Simulation summary

c-BN, arsenic incorporated on the nitrogen sublattice (AsN), net charge +2 per defect, number density 1 x 10^20/cm^3, scattering by free charge carriers excluded | r2SCAN + T-matrix and Boltzmann transport (remark: this method missed its lab check on dopants that give free carriers; the defect's scattering is probably a little low; rough, as its electronic state depends on the k-points; the force constants are rough) | 200 K lattice thermal conductivity 348 W/(m K) | 400 K lattice thermal conductivity 204 W/(m K) | 600 K lattice thermal conductivity 182 W/(m K)
zinc-blende GaAs in F-43m, Mo on Ga's site, charge +1, 2 unpaired electrons, no free-carrier scattering, 1e20 defects/cm³ | PBEsol (partly with r2SCAN force constants) + T-matrix and Boltzmann transport (remark: the same calculation in r2SCAN missed its lab check on dopants that give free carriers; the defect's scattering is probably a little low; leaves out scattering by the defect's spin or reorientation; from a small supercell, whose images affect the defect strongly) | 200 K lattice thermal conductivity 37.1 W/(m K) | 400 K lattice thermal conductivity 19.7 W/(m K) | 600 K lattice thermal conductivity 13.2 W/(m K)
bixbyite In2O3 in Ia-3, Ta on In's site, C2-symmetric In site, charge +2, no free-carrier scattering, 1e20 defects/cm³ | r2SCAN + T-matrix and Boltzmann transport (remark: this method missed its lab check on dopants that give free carriers; the defect's scattering is probably a little low) | 200 K lattice thermal conductivity 19.7 W/(m K) | 400 K lattice thermal conductivity 8.96 W/(m K) | 600 K lattice thermal conductivity 6.05 W/(m K)
diamond-cubic Ge in Fd3̄m, no. 227, substitutional phosphorus atom (PGe), net charge +1 per defect, number density 1 x 10^20/cm^3, scattering by free charge carriers excluded | r2SCAN + T-matrix and Boltzmann transport (remark: this method missed its lab check on dopants that give free carriers) | 200 K lattice thermal conductivity 80.5 W/(m K) | 400 K lattice thermal conductivity 39.8 W/(m K) | 600 K lattice thermal conductivity 26.1 W/(m K)
wurtzite AlN in P63mc, C on N's site, charge -1, no free-carrier scattering, 1e20 defects/cm³, averaged over directions | HSE06 (partly with r2SCAN force constants) + T-matrix and Boltzmann transport (remark: the same calculation in r2SCAN missed its lab check on dopants that give free carriers; the defect's scattering is probably a little low; the change in the bonds probably reaches beyond the atoms calculated) | 200 K lattice thermal conductivity 572 W/(m K) | 400 K lattice thermal conductivity 201 W/(m K) | 600 K lattice thermal conductivity 122 W/(m K)
wurtzite ZnO in P6₃mc, no. 186, tantalum incorporated on the zinc sublattice (TaZn), charge state +3, free-carrier scattering neglected, defect concentration 1 × 10²⁰ cm⁻³, directionally averaged | PBEsol (partly with r2SCAN force constants) + T-matrix and Boltzmann transport (remark: the same calculation in r2SCAN missed its lab check on dopants that give free carriers; the defect's scattering is probably a little low) | 200 K lattice thermal conductivity 25.5 W/(m K) | 400 K lattice thermal conductivity 15.7 W/(m K) | 600 K lattice thermal conductivity 11.2 W/(m K)
4H-SiC in P6₃mc, no. 186, iron interstitial (Feᵢ), 4H structure, charge-neutral defects at 1e20 cm⁻³, 2 unpaired spins each, mean over crystal directions | r2SCAN + T-matrix and Boltzmann transport (remark: this method missed its lab check; leaves out scattering by the defect's spin or reorientation; rough, as an atom is too loosely held to be harmonic) | 200 K lattice thermal conductivity 235 W/(m K) | 400 K lattice thermal conductivity 111 W/(m K) | 600 K lattice thermal conductivity 78.1 W/(m K)
GaInZnO₄ in R3m, no. 160, hafnium incorporated on the gallium sublattice (HfGa), ordered structure, charge state +1, phonon-carrier scattering neglected, defect concentration 1×10²⁰ cm⁻³, directionally averaged | HSE06 (partly with r2SCAN force constants) + T-matrix and Boltzmann transport (remark: the same calculation in r2SCAN missed its lab check on dopants that give free carriers; the defect's scattering is probably a little low; the real, disordered material conducts heat much less well) | 200 K lattice thermal conductivity 34.7 W/(m K) | 400 K lattice thermal conductivity 15.7 W/(m K) | 600 K lattice thermal conductivity 10.2 W/(m K)
c-Si, titanium interstitial (Tiᵢ), charge state +1, 3 unpaired electrons, free-carrier scattering neglected, defect concentration 1 × 10²⁰ cm⁻³ | PBEsol (partly with r2SCAN force constants) + T-matrix and Boltzmann transport (remark: the same calculation in r2SCAN missed its lab check on dopants that give free carriers; leaves out scattering by the defect's spin or reorientation) | 200 K lattice thermal conductivity 127 W/(m K) | 400 K lattice thermal conductivity 62.3 W/(m K) | 600 K lattice thermal conductivity 42.0 W/(m K)
monoclinic ZrO₂, gallium incorporated on the zirconium sublattice (GaZr), charge state -1, free-carrier scattering neglected, defect concentration 1 × 10²⁰ cm⁻³, directionally averaged | PBEsol (partly with r2SCAN force constants) + T-matrix and Boltzmann transport (remark: the same calculation in r2SCAN missed its lab check on dopants that give free carriers; the defect's scattering is probably a little low; the host's anharmonic force constants fit less well than usual) | 200 K lattice thermal conductivity 13.8 W/(m K) | 400 K lattice thermal conductivity 7.13 W/(m K) | 600 K lattice thermal conductivity 5.05 W/(m K)
rock-salt MgO, gold incorporated on the magnesium sublattice (AuMg), charge state +1, 2 unpaired electrons, free-carrier scattering neglected, defect concentration 1 × 10²⁰ cm⁻³ | PBEsol (partly with r2SCAN force constants) + T-matrix and Boltzmann transport (remark: the same calculation in r2SCAN missed its lab check on dopants that give free carriers; the defect's scattering is probably a little low; leaves out scattering by the defect's spin or reorientation) | 200 K lattice thermal conductivity 49.7 W/(m K) | 400 K lattice thermal conductivity 29.2 W/(m K) | 600 K lattice thermal conductivity 19.7 W/(m K)
cubic AlAs, chlorine incorporated on the arsenic sublattice (ClAs), net charge +2 per defect, number density 1 x 10^20/cm^3, scattering by free charge carriers excluded | PBEsol (partly with r2SCAN force constants) + T-matrix and Boltzmann transport (remark: the same calculation in r2SCAN missed its lab check on dopants that give free carriers; the defect's scattering is probably a little low; rough, as an atom is too loosely held to be harmonic) | 200 K lattice thermal conductivity 20.4 W/(m K) | 400 K lattice thermal conductivity 15.0 W/(m K) | 600 K lattice thermal conductivity 11.6 W/(m K)
B3 AlP, molybdenum incorporated on the aluminum sublattice (MoAl), charge state +1, 2 unpaired electrons, free-carrier scattering neglected, defect concentration 1 × 10²⁰ cm⁻³ | HSE06 (partly with r2SCAN force constants) + T-matrix and Boltzmann transport (remark: the same calculation in r2SCAN missed its lab check on dopants that give free carriers; the defect's scattering is probably a little low; leaves out scattering by the defect's spin or reorientation) | 200 K lattice thermal conductivity 66.3 W/(m K) | 400 K lattice thermal conductivity 37.9 W/(m K) | 600 K lattice thermal conductivity 27.1 W/(m K)
zinc-blende InP in F4̄3m, no. 216, silicon incorporated on the phosphorus sublattice (SiP), net charge -1 per defect, number density 1 x 10^20/cm^3, scattering by free charge carriers excluded | HSE06 (partly with r2SCAN force constants) + T-matrix and Boltzmann transport (remark: the same calculation in r2SCAN missed its lab check on dopants that give free carriers; the defect's scattering is probably a little low; the change in the bonds probably reaches beyond the atoms calculated) | 200 K lattice thermal conductivity 85.5 W/(m K) | 400 K lattice thermal conductivity 39.8 W/(m K) | 600 K lattice thermal conductivity 24.4 W/(m K)
zinc-blende GaP in F-43m, S on P's site, charge +1, no free-carrier scattering, 1e20 defects/cm³ | HSE06 (partly with r2SCAN force constants) + T-matrix and Boltzmann transport (remark: the same calculation in r2SCAN missed its lab check on dopants that give free carriers; the defect's scattering is probably a little low) | 200 K lattice thermal conductivity 134 W/(m K) | 400 K lattice thermal conductivity 64.2 W/(m K) | 600 K lattice thermal conductivity 41.1 W/(m K)
zinc-blende BP, magnesium interstitial (Mgᵢ), net charge +2 per defect, number density 1 x 10^20/cm^3, scattering by free charge carriers excluded | HSE06 (partly with r2SCAN force constants) + T-matrix and Boltzmann transport (remark: the same calculation in r2SCAN missed its lab check on dopants that give free carriers; from a small supercell, whose images affect the defect strongly) | 200 K lattice thermal conductivity 440 W/(m K) | 400 K lattice thermal conductivity 196 W/(m K) | 600 K lattice thermal conductivity 136 W/(m K)
β-Si3N4 in P63/m, As on N's site, 6h N site, charge +2, As relaxed off the site, like an interstitial beside a vacancy, no free-carrier scattering, 1e20 defects/cm³, averaged over directions | HSE06 (partly with r2SCAN force constants) + T-matrix and Boltzmann transport (remark: the same calculation in r2SCAN missed its lab check on dopants that give free carriers; the defect's scattering is probably a little low; this method makes the pure crystal's conductivity far too high) | 200 K lattice thermal conductivity 81.2 W/(m K) | 400 K lattice thermal conductivity 49.5 W/(m K) | 600 K lattice thermal conductivity 37.7 W/(m K)
α-Ga2O3 in R-3c, C on O's site, charge +4, C relaxed off the site, like an interstitial beside a vacancy, no free-carrier scattering, 1e20 defects/cm³, averaged over directions | PBEsol (partly with r2SCAN force constants) + T-matrix and Boltzmann transport (remark: the same calculation in r2SCAN missed its lab check on dopants that give free carriers; the defect's scattering is probably a little low) | 200 K lattice thermal conductivity 12.5 W/(m K) | 400 K lattice thermal conductivity 7.32 W/(m K) | 600 K lattice thermal conductivity 5.40 W/(m K)
zinc-blende InAs in F-43m | PBEsol (partly with r2SCAN force constants) + Boltzmann transport (3- and 4-phonon and isotope scattering) (remark: the host's gap nearly or wholly closes in this functional; only informally compared with measurements) | 200 K lattice thermal conductivity 35.9 W/(m K) | 300 K lattice thermal conductivity 20.8 W/(m K) | 400 K lattice thermal conductivity 14.1 W/(m K) | 600 K lattice thermal conductivity 8.20 W/(m K); vs expt.: thermal conductivity 27 W/(m K) (zincblende, 298 K)
C in Fd3̄m, no. 227, substitutional oxygen atom (OC), 1×10^20 uncharged defects per cm³, each with 2 unpaired electrons | HSE06 (partly with r2SCAN force constants) + T-matrix and Boltzmann transport (remark: the same calculation in r2SCAN missed its lab check; leaves out scattering by the defect's spin or reorientation; from a small supercell, whose images affect the defect strongly) | 200 K lattice thermal conductivity 1870 W/(m K) | 400 K lattice thermal conductivity 661 W/(m K) | 600 K lattice thermal conductivity 517 W/(m K)
rutile SnO2 in P42/mnm, B on Sn's site, charge -1, B relaxed off the site, like an interstitial beside a vacancy, no free-carrier scattering, 1e20 defects/cm³, averaged over directions | HSE06 (partly with r2SCAN force constants) + T-matrix and Boltzmann transport (remark: the same calculation in r2SCAN missed its lab check on dopants that give free carriers; the defect's scattering is probably a little low) | 200 K lattice thermal conductivity 38.2 W/(m K) | 400 K lattice thermal conductivity 21.8 W/(m K) | 600 K lattice thermal conductivity 15.5 W/(m K)
α-Al₂O₃, Al vacancy, charge state -3, free-carrier scattering neglected, defect concentration 1 × 10²⁰ cm⁻³, directionally averaged | HSE06 (partly with r2SCAN force constants) + T-matrix and Boltzmann transport (remark: the same calculation in r2SCAN missed its lab check on dopants that give free carriers; the defect's scattering is probably a little low; the change in the bonds probably reaches beyond the atoms calculated; a lower structure may have been missed; this charge state may not be the stable one) | 200 K lattice thermal conductivity 47.1 W/(m K) | 400 K lattice thermal conductivity 20.9 W/(m K) | 600 K lattice thermal conductivity 14.3 W/(m K)
zinc-blende GeSi in F-43m, Nb on Ge's site, ordered model, charge +1, Nb relaxed off the site, no free-carrier scattering, 1e20 defects/cm³ | HSE06 (partly with r2SCAN force constants) + T-matrix and Boltzmann transport (remark: the same calculation in r2SCAN missed its lab check on dopants that give free carriers; from a small supercell, whose images affect the defect strongly; the real, disordered material conducts heat much less well) | 200 K lattice thermal conductivity 65.0 W/(m K) | 400 K lattice thermal conductivity 38.5 W/(m K) | 600 K lattice thermal conductivity 29.4 W/(m K)